formula, case, method, remark, result
"acetylacetone (enol) adsorbed on hydroxylated tetragonal SrTiO3(001), SrO-ended, with 3.3 OH that bridge two Sr and 3.3 lattice OH per nm²", "coverage 0.83 per nm², reacted: split into C5H7O2 (on Sr) and H (on O), 1 O-H bond opened", ωB97M-V//r2SCAN+rVV10, "not checked against measurements; the real surface's reconstruction is left out; the surface is metastable, as it has a lower form; other products may be lower", energy change on reactive adsorption of the gas-phase molecule (negative if exothermic) -1.98 eV
bare Cu(111), "surface Cu atom (bonded to 9 Cu, and to Cl and W of the adsorbate; 0.1 Å above the adsorbate-free surface's top heavy atom; one of 2 alike) beside intact adsorbed WCl5, coverage 1.14 per nm²", r2SCAN ΔSCF on r2SCAN+rVV10 geometries, "its lab check passed, but had no case like this; may be in another magnetic state", "Cu 2p3/2 binding energy (referenced to the Fermi level, calibrated to one measured line) 932.04 eV; ΔBE(Cu 2p3/2) vs. the substrate peak -0.76 eV; Cu 2p3/2 CLS in the initial-state approximation, relative to the substrate peak 0.10 eV; ΔBE_final(Cu 2p3/2) vs. substrate peak -0.86 eV"